DFT results

DFT-PBEsol predicts that RbNaCdS2 (I-4m2) (remark: without LO-TO splitting) has a highest zone-center phonon of 291 cm⁻¹.